Computed values

TaMoSe<sub>3</sub>Te in P3m1, Nb<sub>Ta</sub> defect, 1 out of 4
functional: PBE+D3(BJ)
remark: doubtful: the cells may differ in a second way, such as a distortion that only some of them made, so their differences needn't come from the stated change
density of states within about 0.4 eV of the Fermi energy: 0.390 states/eV per atom

ordered Ta<sub>0.5</sub>Nb<sub>0.5</sub>N in P31m
functional: PBE
density of states within about 0.4 eV of the Fermi energy: 0.122 states/eV per atom

rock-salt HfN in Fm-3m
functional: PBE
density of states within about 0.4 eV of the Fermi energy: 0.287 states/eV per atom

ordered Hf<sub>0.5</sub>Zr<sub>0.5</sub> in P-6m2, Y<sub>Zr</sub> defect, 1 out of 18
functional: PBE
density of states within about 0.4 eV of the Fermi energy: 0.999 states/eV per atom

Os (osmium) in P6<sub>3</sub>/mmc, neutral H<sub>i</sub> defect, biaxial ε<sub>∥</sub> = +1.5% on (0001), 36 atoms/cell
functional: PBEsol
density of states within about 0.4 eV of the Fermi energy: 0.560 states/eV per atom

Co<sub>2</sub>NiSi<sub>6</sub> in Immm, Cu<sub>Co</sub> defect, Cu doping level: 25%
functional: PBEsol
density of states within about 0.4 eV of the Fermi energy: 0.201 states/eV per atom

Ti2InC in P63/mmc, Ag substituting for In, 12.5% Ag
functional: revTPSS
density of states within about 0.4 eV of the Fermi energy: 0.455 states/eV per atom

Ca<sub>2</sub>Ni<sub>6</sub>P<sub>5</sub> in I4/mmm
functional: revTPSS
density of states within about 0.4 eV of the Fermi energy: 0.546 states/eV per atom

ilmenite (TiFeO<sub>3</sub>), Mn<sub>Ti</sub> defect, Mn doping level: 25%
functional: PBEsol
density of states within about 0.4 eV of the Fermi energy: 0.407 states/eV per atom
spin polarization around the Fermi energy: -95.30 %
total spin moment m<sub>s</sub> of the cell: 19 μ_B
maximum local spin moment: 3.611 μ_B

VO (vanadium(II) oxide) in I4/mmm, Fe<sub>V</sub> defect, 1 out of 16
functional: PBE
remark: doubtful
density of states within about 0.4 eV of the Fermi energy: 0.546 states/eV per atom
total spin moment m<sub>s</sub> of the cell: 1.917 μ_B

ZrMoN<sub>2</sub> in P-6m2, neutral V<sub>Zr</sub> defect, periodic cell with 32 atoms
functional: LDA
density of states within about 0.4 eV of the Fermi energy: 0.494 states/eV per atom

Ti<sub>2</sub>AlGaO<sub>6</sub> in R3
functional: PBE+U
density of states within about 0.4 eV of the Fermi energy: 0.490 states/eV per atom
spin polarization around the Fermi energy: 99.99 %
maximum local spin moment: 0.936 μ_B

W<sub>2</sub>Ta<sub>2</sub>S<sub>3</sub>Te<sub>3</sub>Se<sub>2</sub> in P3m1
functional: r²SCAN
density of states within about 0.4 eV of the Fermi energy: 0.458 states/eV per atom

PtCuAl<sub>3</sub> in P-3m1, neutral Pt<sub>i</sub> defect, periodic cell with 30 atoms
functional: PBE
density of states within about 0.4 eV of the Fermi energy: 0.213 states/eV per atom

rock-salt hafnium(IV) carbide
functional: SCAN
density of states within about 0.4 eV of the Fermi energy: 0.125 states/eV per atom

ordered TiGe<sub>0.5</sub>Si<sub>1.5</sub> in P2/c
functional: PBE
density of states within about 0.4 eV of the Fermi energy: 0.356 states/eV per atom